First-principles data

When Pd12PtZn3 (space group P4/mmm) is calculated with r²SCAN, the plasma frequency is 4.63 eV, the rms Fermi velocity is 3.07 ×10⁵ m/s, the resistivity times mean free path is 8.71 ×10⁻¹⁶ Ω m², the lowest plasma frequency is 4.05 eV, the highest plasma frequency is 4.90 eV and the resistivity times mean free path along best axis is 8.10 ×10⁻¹⁶ Ω m².

We ran r2SCAN+rVV10 on BaSr2MgO (space group P4/mmm) and found that its plasma frequency is 2.75 eV, its rms Fermi velocity is 3.93 ×10⁵ m/s, its resistivity times mean free path is 27.1 ×10⁻¹⁶ Ω m², its lowest plasma frequency is 2.68 eV, its highest plasma frequency is 2.79 eV and its resistivity times mean free path along best axis is 26.0 ×10⁻¹⁶ Ω m².

We ran r²SCAN on BaMn2Sn2 (space group I4/mmm) and found that its plasma frequency is 0.75 eV, its rms Fermi velocity is 2.18 ×10⁵ m/s, its resistivity times mean free path is 202 ×10⁻¹⁶ Ω m², its lowest plasma frequency is 0.65 eV, its highest plasma frequency is 0.79 eV and its resistivity times mean free path along best axis is 181 ×10⁻¹⁶ Ω m².

When Y2Pt3Zn5 (space group Cmc21) is calculated with r²SCAN, the plasma frequency is 3.27 eV, the rms Fermi velocity is 4.29 ×10⁵ m/s, the resistivity times mean free path is 21.2 ×10⁻¹⁶ Ω m², the lowest plasma frequency is 1.93 eV, the highest plasma frequency is 4.54 eV and the resistivity times mean free path along best axis is 11.4 ×10⁻¹⁶ Ω m².